Calculated properties

C2H2 adsorbed on monolayer MoS2 (freestanding) (coverage 0.72 per nm², intact) was studied in ωB97M-V//r2SCAN+rVV10 (remark: not checked against measurements), where its adsorbate binding energy Eb (more negative = stronger binding) equals -0.18 eV. Within HSE, an interstitial C atom in alpha-Al2O3 (charge +3, spin 1/2, about C1 symmetry, nucleus: O with 1 C at 1.38 Å and 3 Al at 1.98 to 2.17 Å, 1.38 Å from the atom with the most spin) (remark: a lower, rearranged state exists) is found to have a ¹⁷O principal hyperfine coupling constant (smallest in magnitude) of -7.84 MHz, a ¹⁷O HFC principal value Aii (second largest in magnitude) of -9.63 MHz, a ¹⁷O principal hyperfine coupling constant (largest in magnitude) of -45.8 MHz and an A_iso^core(¹⁷O) of 7.67 MHz.